Simulation summary

r2SCAN meta-GGA predicts that CaMnSi in P4/nmm has a D_calc of 3.29 g/cc, a decomposition energy (negative if stable) of -68 meV per atom and an atomisation energy per atom of 3.85 eV/atom.
r2SCAN+U+rVV10 gives CsTlMnCl4 in P4/nmm, No. 129 a D_calc of 4.30 g/cc and a decomposition energy (negative if stable) of 30 meV per atom.
r2SCAN meta-GGA predicts that TiCuIn in P63/mmc has a D_calc of 7.51 g/cc, a decomposition energy (negative if stable) of 58 meV per atom, an atomisation energy per atom of 3.81 eV/atom and a total DOS at the Fermi energy of 0.71 per eV per atom.
r2SCAN meta-GGA predicts that Sr3ZnTa2O9 in P-3m1, No. 164 has a D_calc of 7.13 g/cc, a decomposition energy (negative if stable) of -11 meV per atom and an atomisation energy per atom of 6.32 eV/atom.
r2SCAN+rVV10 gives La4Nb3VO16 in P-4 a D_calc of 5.70 g/cc, a decomposition energy (negative if stable) of 10 meV per atom and an atomisation energy per atom of 7.08 eV/atom.
r2SCAN meta-GGA gives DyZnAsO in P4/nmm, No. 129 a D_calc of 7.75 g/cc and a decomposition energy (negative if stable) of -36 meV per atom.
r2SCAN meta-GGA gives LaNi4P3 in P4/mmm, No. 123 a D_calc of 6.64 g/cc, a decomposition energy (negative if stable) of 57 meV per atom, an atomisation energy per atom of 4.91 eV/atom and a total DOS at the Fermi energy of 0.79 per eV per atom.
r2SCAN meta-GGA gives In3CrO6 in R-3, No. 148 a D_calc of 6.69 g/cc, a decomposition energy (negative if stable) of 17 meV per atom and an atomisation energy per atom of 4.75 eV/atom.
r2SCAN meta-GGA predicts that TaRuB in Pmma has a D_calc of 13.41 g/cc, a decomposition energy (negative if stable) of 15 meV per atom, an atomisation energy per atom of 7.48 eV/atom and a total DOS at the Fermi energy of 0.53 per eV per atom.
r2SCAN meta-GGA gives BaTiOF4 in Pbcm, No. 57 a D_calc of 4.70 g/cc, a decomposition energy (negative if stable) of -25 meV per atom and an atomisation energy per atom of 5.78 eV/atom.
vdW-DF-cx gives GeSiTe3 in P-31m, No. 162 a D_calc of 5.72 g/cc, a decomposition energy (negative if stable) of -8 meV per atom and a total DOS at the Fermi energy of 0.46 per eV per atom.
r2SCAN meta-GGA predicts that VO2(M1) (without spin polarization) has a D_calc of 4.74 g/cc and an atomisation energy per atom of 6.02 eV/atom. Measurements on VO2 (P21/c) find a density of 4.65 g/cm³. Measurements on VO2 (P21/c) find a cohesive energy of 5.96 eV per atom (heats of formation).